First-principles data

We ran PBE on infinite-layer CaCoO2 (space group P4/mmm) (uniaxial strain ε = +1% along [100]) and found that its calculated band gap is 0.00 eV.
When Mg7La (space group P4/mmm) (+1% isotropic strain within the (001) plane) is calculated with PBEsol, the density of states at the Fermi level is 0.547 states/eV per atom, the energy relative to the unstrained cell is 0.818 meV/atom and the mean in-plane stress, positive in tension is 0.501 GPa.